formula, symmetry, method, result
Ca2Pd3Au4, "Fmmm, #69", DFT-r2SCAN, Au quadrupolar coupling magnitude 235 MHz; position of the highest-frequency peak in the gold NQR spectrum 123 MHz
Ag2NiCoF7, "Imma, #74", r²SCAN+U, F 2p orbital occupancy per atom 5.7; centroid of the occupied F 2p PDOS (E_VBM = 0) -4.25 eV
RbAu2In2, C2/m, DFT-r2SCAN, principal EFG component Vzz at the Au site 27.1 ×10²¹ V/m²; ηQ(Au) 0.05
C12H12CoN4O4, "C2/c, #15", r²SCAN+rVV10, average QTAIM atomic volume of Co 9.7 Å3; average QTAIM atomic volume of C 9.8 Å3; average QTAIM atomic volume of N 14.9 Å3; average QTAIM atomic volume of H 5.2 Å3